DFT results

| crystal | space group | case | functional | remark | substitution energy [eV] |
|---|---|---|---|---|---|
| Mg3Cd3Se4Te2 | P3m1, No. 156 | As at the Te position (next to 4 Cd), 1 in 8 | DFT-HSE06 | doubtful: it includes the strain energy of another functional's geometry | 1.61 |
| In5Al3P5As3 | P3m1, No. 156 | Te at the As position (site 1 of 3), 1 in 9 | DFT-r2SCAN | - | 1.19 |